Calculated properties

With rev-vdW-DF2, we obtain for Mo_Ni in NiSi(010) (Ni/Si-terminated, site depth 1.6 Å) (shortest axis b, longest axis c) a vertical position of Mo above the clean surface's outermost atoms of -1.22 Å, a Mo off-centering distance of 0.49 Å, a nearest-neighbor Mo–Si distance of 2.43 Å, a nearest-neighbor Mo–Ni distance of 2.61 Å, a Bader charge on Mo of 0.20 e and a maximal displacement magnitude among host atoms of 0.71 Å.

With rev-vdW-DF2, we obtain for Mo in place of one Si atom 4.2 Å below the Si-terminated MnP-type RhSi(011) surface (axes b < a < c) (remark: a whole plane shifted sideways, so it may depend on the slab's size) a vertical position of Mo above the clean surface's outermost atoms of -4.21 Å, a Mo off-centering distance of 0.47 Å, a nearest-neighbor Mo–Rh distance of 2.40 Å, a nearest-neighbor Mo–Si distance of 2.75 Å, a Bader charge on Mo of 0.93 e and a maximal displacement magnitude among host atoms of 0.53 Å.

Calculations on Ni-terminated δ-Ni2Si(100) with Mo substituted for one Ni atom 0.7 Å below the surface (shortest axis b, longest axis c) with rev-vdW-DF2 yield a vertical position of Mo above the clean surface's outermost atoms of -0.73 Å, a Mo off-centering distance of 0.52 Å, a nearest-neighbor Mo–Ni distance of 2.39 Å, a nearest-neighbor Mo–Si distance of 2.44 Å, a Bader charge on Mo of 0.40 e and a maximal displacement magnitude among host atoms of 1.11 Å.

Calculations on Mo substituting for one Si atom at a depth of 6.1 Å in Si-terminated CoSi2(111) with rev-vdW-DF2 yield a vertical position of Mo above the clean surface's outermost atoms of -6.06 Å, a Mo off-centering distance of 0.03 Å, a nearest-neighbor Mo–Co distance of 2.32 Å, a nearest-neighbor Mo–Si distance of 2.69 Å, a Bader charge on Mo of 0.67 e and a maximal displacement magnitude among host atoms of 0.12 Å.

With rev-vdW-DF2, we obtain for Mo in place of one Si atom 0.3 Å below the Si-terminated C49-TiSi2(021) surface (axes a < c < b) (remark: the real surface would probably be partly covered by its own adatoms) a vertical position of Mo above the clean surface's outermost atoms of -0.37 Å, a Mo off-centering distance of 0.66 Å, a nearest-neighbor Mo–Ti distance of 2.54 Å, a nearest-neighbor Mo–Si distance of 2.60 Å, a Bader charge on Mo of -0.07 e and a maximal displacement magnitude among host atoms of 0.27 Å.

With rev-vdW-DF2, we obtain for substitutional Mo at the Ta site 0.8 Å below the Si-terminated TaSi2(10-12) surface a vertical position of Mo above the clean surface's outermost atoms of -0.89 Å, a Mo off-centering distance of 0.11 Å, a nearest-neighbor Mo–Si distance of 2.49 Å, a Bader charge on Mo of 0.18 e and a maximal displacement magnitude among host atoms of 0.11 Å.

Calculations on Mo_Rh in the outermost atomic layer of Rh(100) with rev-vdW-DF2 yield a vertical position of Mo above the clean surface's outermost atoms of -0.04 Å, a Mo off-centering distance of 0.04 Å, a nearest-neighbor Mo–Rh distance of 2.59 Å, a Bader charge on Mo of 0.83 e and a maximal displacement magnitude among host atoms of 0.04 Å.

With rev-vdW-DF2, we obtain for substitutional Mo at a site 2.2 Å below the W(110) surface a vertical position of Mo above the clean surface's outermost atoms of -2.17 Å, a Mo off-centering distance of 0.00 Å, a nearest-neighbor Mo–W distance of 2.68 Å, a Bader charge on Mo of 0.15 e and a maximal displacement magnitude among host atoms of 0.01 Å.